DFT results

Formula & Space group & Functional & Heat of formation [eV per atom] & expt. \\
\hline
TlAsO$_3$ & R-3 & r2SCAN & -1.25 & - \\
dicesium trisulfide & Cmc2$_1$ & PBE & -0.83 & - \\
LiNbO3-type FeScO3 & R3c & r²SCAN+rVV10 & -2.79 & - \\
Y4Co2Cu3 & P2/m & r2SCAN & -0.09 & - \\
hexagonal strontium monoaluminate & P6$_3$22 & r²SCAN+U & -3.36 & SrAl2O4 (P21): formation enthalpy = -2340.5 kJ/mol (298 K) \\
La$_2$GeTe & P6$_3$/mmc & r2SCAN & -1.47 & - \\
NaTaN$_2$ & R-3m & r²SCANh & -1.12 & - \\
Pb$_2$Th$_5$O$_{12}$ & C2/m & r2SCAN & -3.48 & - \\
CrRuAs & Pnma & PBE & -0.14 & - \\
ordered Cs$_{0.5}$Na$_{0.5}$GaH$_4$ & R-3 & r2SCAN & -0.22 & - \\
lithium hexahydroxyplatinate & P-3 & r²SCAN+D4 & -1.26 & - \\
rhombohedral C3S & R3m & r2SCAN & -3.25 & formation enthalpy = -2929 kJ/mol (hatrurite, 298 K) \\
ordered Na$_{0.375}$Li$_{0.625}$F & F222 & PBEsol & -2.82 & - \\
LiYS$_2$ & C2/m & HSE06 & -2.02 & - \\
RaYCuSe$_3$ & Cmcm & r2SCAN & -1.81 & - \\
Cs$_2$MnPF & P4/nmm & r2SCAN & -1.53 & - \\
CaAlSn & P6$_3$/mmc & r2SCAN & -0.49 & - \\
SrPt$_5$Te & P4/mmm & r2SCAN & -0.17 & - \\
CsCuH$_2$ & Fd-3m & r2SCAN & -0.12 & - \\
NaLaVO$_4$ & P2$_1$/c & r²SCAN+U & -2.87 & - \\
MnPd$_3$Ge & P4/nmm & PBE & -0.36 & - \\
La$_3$NiO$_6$ & P2/m & r²SCAN+U & -3.06 & - \\
Nd$_2$Au$_3$Sn$_6$ & I4mm & r2SCAN & -0.49 & - \\
Ba$_2$BiNbO$_6$ & I4/m & r2SCAN & -2.69 & - \\
thallium bismuth disulfide & Fd-3m & PBE & -0.41 & - \\
MnFe$_2$IrO$_8$ & P2 & r2SCAN & -1.42 & - \\
Pt$_3$Ge & I4/mcm & r2SCAN & -0.31 & - \\
Er$_3$O$_4$I & Cmcm & PBE & -3.26 & - \\
Ta4MnFeB4 & P4/mnc & r2SCAN & -0.71 & - \\
LiCo3Rh4 & P4/mmm & r2SCAN & -0.06 & - \\
MgTcH$_8$ & P-1 & r2SCAN & -0.10 & - \\
cubic Cs2NiVCl6 & Fm-3m & r²SCAN+rVV10 & -1.81 & - \\